DFT results

VPt2Al3 in P-3m1; r2SCAN (remark: the magnetic order is undecided); maximum local magnetic moment 2.14 Bohr magnetons; μ_0M_s 0.01 T; Fermi-level spin polarization magnitude 11 %
Nb3V2Te4 in Cm; r2SCAN; maximum local magnetic moment 2.17 Bohr magnetons; μ_0M_s 0.00 T; Fermi-level spin polarization magnitude 0.00 %; energetic preference for ferromagnetism over the lowest-lying alternative ordering -118 meV per magnetic atom
Sr2GeTcO6 in Fm-3m; r2SCAN; maximum local magnetic moment 1.64 Bohr magnetons; μ_0M_s 0.00 T; energetic preference for ferromagnetism over the lowest-lying alternative ordering -45 meV per magnetic atom
Y2ZrBi2Se in P63/mmc; r2SCAN (remark: the magnetic order is undecided); maximum local magnetic moment 0.47 Bohr magnetons; μ_0M_s 0.06 T; Fermi-level spin polarization magnitude 19 %; energetic preference for ferromagnetism over the lowest-lying alternative ordering 1 meV per magnetic atom
BaFe4Sb12 in Im-3; r2SCAN; maximum local magnetic moment 1.48 Bohr magnetons; μ_0M_s 0.00 T; Fermi-level spin polarization magnitude 0.00 %; energetic preference for ferromagnetism over the lowest-lying alternative ordering -44 meV per magnetic atom
Zn2MnO4 in Imma; r2SCAN+U+rVV10; maximum local magnetic moment 2.63 Bohr magnetons; μ_0M_s 0.00 T; energetic preference for ferromagnetism over the lowest-lying alternative ordering -5 meV per magnetic atom
Ni2InAlO5 in P21/m; r2SCAN+U; maximum local magnetic moment 1.67 Bohr magnetons; μ_0M_s 0.00 T; energetic preference for ferromagnetism over the lowest-lying alternative ordering -94 meV per magnetic atom
Mn2Pd2Al in I4/mmm; r2SCAN; maximum local magnetic moment 3.89 Bohr magnetons; μ_0M_s 0.00 T; Fermi-level spin polarization magnitude 0.00 %; energetic preference for ferromagnetism over the lowest-lying alternative ordering -254 meV per magnetic atom